Calculated properties

Q: What does PBEsol give for the (100) ordered In0.4Ga0.6As0.2Sb0.8 surface (Imm2) (d_slab = 6.6 Å) (remark: doubtful)?
A: The work function is 4.55 eV.

Experimentally, Sn (A5, I41/amd) has a work function of 4.31 eV (photoelectric).
Task: estimate the PBEsol result for the (11-20) surface of hcp Sn (P63/mmc) (10.1 Å film).
Answer: work function 4.03 eV

Q: What does SOGGA give for the (110) Al4RhRu3 surface (P4/mmm) (d_slab = 6.3 Å)?
A: The work function is 4.76 eV.

Task: estimate the r2SCAN result for the (110) Zn5Cu4Pd surface (P4/mmm) (d_slab = 6.3 Å) (remark: doubtful: the cells may differ in a second way, such as a distortion that only some of them made, so their differences needn't come from the stated change).
Answer: work function 4.70 eV

Task: estimate the PBEsol result for the (10-10) surface of Y3PdZn3Ge2 (P-62m) (11.8 Å film).
Answer: work function 3.11 eV

Q: What does r²SCAN+SOC give for the (100) Pd7Sc3 surface (C2/m) (d_slab = 21.1 Å)?
A: The work function is 3.63 eV.

Q: What does r2SCAN give for a (101) film of Ag6Al (about 9 Å thick ({771} on the underlying cubic axes), with Zn for the outermost Ag)?
A: The work function is 4.13 eV.

Task: estimate the PBEsol+SOC result for the (110) Heusler AlCo2Ti surface (Fm-3m) (d_slab = 4.1 Å).
Answer: work function 4.42 eV

Q: What does mBEEF give for the (11-20) AlCoIr2 surface (P3m1) (d_slab = 8.1 Å) (remark: doubtful)?
A: The work function is 4.71 eV.

Q: What does HSE12s give for the (100) CuPt5 surface (C2/m) (d_slab = 11.6 Å)?
A: The work function is 5.91 eV.

Q: What does r²SCAN+D3(BJ) give for the (10-10) surface of CaIn2Bi2 (P63/mmc) (8.0 Å film) (remark: doubtful)?
A: The work function is 3.92 eV.

Q: What does r²SCAN+rVV10 give for the (110) surface of V3CoNi2 (P4/mmm) (3.5 Å film)?
A: The work function is 4.41 eV.